{"formula": "bare (0001) β-Si₃N₄", "case": "surface Si atom (bonded to 3 N, and to C of the adsorbate; 0.1 Å below the adsorbate-free surface's top heavy atom) beside reacted CH4 (split into CH3 (on Si) and H (on N)), coverage 0.67 per nm²", "xc": "r2SCAN+rVV10", "remark": "the surface is metastable, as it has a lower form; other products may be lower", "smallest bond length d(Si–N) [Å]": 1.64, "distance from Si to its farthest bonded N neighbor [Å]": 1.85, "silicon–carbon bond distance to the adsorbate [Å]": 1.86}